DFT results

DFT (PBEsol) run on CoNiSi (P6₃/mmc) (remark: doubtful: the average over energy may be far from the value at the Fermi level itself, and can even change the other way) finished: electronic density of states near the Fermi level (within about 0.2 eV) = 0.728 states/eV per atom
DFT-LDA run on CeIrCoSi₂ (I4̄m2) finished: electronic density of states near the Fermi level (within about 0.2 eV) = 1.124 states/eV per atom
HSE06 hybrid DFT run on Cd₂ZnSb₂ (P3m1) finished: electronic density of states near the Fermi level (within about 0.2 eV) = 0.208 states/eV per atom
mTASK run on BaPtBiO₆ (P312) finished: electronic density of states near the Fermi level (within about 0.2 eV) = 0.869 states/eV per atom
DFT-LDA run on Au7Ge (Fm-3m) (remark: doubtful) finished: electronic density of states near the Fermi level (within about 0.2 eV) = 0.322 states/eV per atom
r2SCAN meta-GGA run on TaPt₆Sn (P4/mmm), -1.5% (001) biaxial strain finished: electronic density of states near the Fermi level (within about 0.2 eV) = 0.507 states/eV per atom, ΔE vs. the undeformed cell = 7.879 meV per atom, mean in-plane normal stress in the tension-positive convention = -5.391 GPa
r2SCAN meta-GGA run on L12 TiPd₃, -1% (111) biaxial strain finished: electronic density of states near the Fermi level (within about 0.2 eV) = 0.482 states/eV per atom, average electron speed at the Fermi level = 2.321 10⁵ m/s, ΔE vs. the undeformed cell = 3.974 meV per atom, mean in-plane normal stress in the tension-positive convention = -4.231 GPa
vdW-DF-cx run on TiIr (P4/mmm), uniaxial strain ∥ [001]: -0.8% finished: electronic density of states near the Fermi level (within about 0.2 eV) = 0.977 states/eV per atom, average electron speed at the Fermi level = 4.227 10⁵ m/s, uniaxial stress (+ tensile, − compressive) = -1.757 GPa
GW (G0W0 from PBEsol) run on TaMo (Pm3̄m), lattice fixed to that of MoW finished: electronic density of states near the Fermi level (within about 0.2 eV) = 0.579 states/eV per atom, average electron speed at the Fermi level = 8.155 10⁵ m/s
HSE06 hybrid DFT run on Ru₂AgCu₃ (Amm2), uniaxial [001] strain of +3%, laterally clamped finished: electronic density of states near the Fermi level (within about 0.2 eV) = 0.609 states/eV per atom, ΔE vs. the undeformed cell = 7.701 meV per atom, uniaxial stress (+ tensile, − compressive) = 5.765 GPa
r2SCAN meta-GGA run on YZnGa (Imm2), uniaxial strain ∥ [001]: -3% finished: electronic density of states near the Fermi level (within about 0.2 eV) = 0.564 states/eV per atom
DFT-LDA run on Nb₂Mo₃ (R3̄m) finished: electronic density of states near the Fermi level (within about 0.2 eV) = 0.564 states/eV per atom
PBEsol+SOC run on Pu₂Ir (P6̄2m) finished: electronic density of states near the Fermi level (within about 0.2 eV) = 3.474 states/eV per atom, largest on-site spin moment = 4.850 Bohr magnetons, max. abs. orbital moment on a single atom = 2.328 Bohr magnetons
WC run on BaIn₄As₂ (C2/m) finished: electronic density of states near the Fermi level (within about 0.2 eV) = 0.414 states/eV per atom
DFT (PBEsol) run on W₂Ru₅Ni (Amm2), +2% (001) biaxial strain (remark: doubtful: the average over energy may be far from the value at the Fermi level itself, and can even change the other way) finished: electronic density of states near the Fermi level (within about 0.2 eV) = 0.741 states/eV per atom
rVV10 run on PdAu₃Sb₆ (P3m1) finished: electronic density of states near the Fermi level (within about 0.2 eV) = 0.552 states/eV per atom
vdW-DF2 run on Hf₂VS₂Se₄ (Cm), -1% (001) biaxial strain finished: electronic density of states near the Fermi level (within about 0.2 eV) = 0.464 states/eV per atom, spin polarisation in the vicinity of the Fermi level = 78.31 %, largest on-site spin moment = 1.162 Bohr magnetons
HSE06 hybrid DFT run on SnReS₂Se₂ (Pm), under 4 GPa finished: electronic density of states near the Fermi level (within about 0.2 eV) = 0.477 states/eV per atom
vdW-DF run on YAg₂Ga₂ (I4/mmm) finished: electronic density of states near the Fermi level (within about 0.2 eV) = 0.527 states/eV per atom
HSE06 hybrid DFT run on Sc₄RuCo (I422) finished: electronic density of states near the Fermi level (within about 0.2 eV) = 0.659 states/eV per atom
HISS+SOC run on Y₃RhPd₂Ga₃ (P6̄2m), lattice fixed to that of Sc₃RhPd₂Ga₃ finished: electronic density of states near the Fermi level (within about 0.2 eV) = 0.448 states/eV per atom
r2SCAN meta-GGA run on Ba₆CdAu (I4/mmm) finished: electronic density of states near the Fermi level (within about 0.2 eV) = 1.098 states/eV per atom
PBEsol+D3(BJ) run on ordered Sb₂Se₀.₅Te₂.₅ (Imm2) finished: electronic density of states near the Fermi level (within about 0.2 eV) = 0.642 states/eV per atom
HSE12s run on AuAg₂SnBi (P3m1) finished: electronic density of states near the Fermi level (within about 0.2 eV) = 0.404 states/eV per atom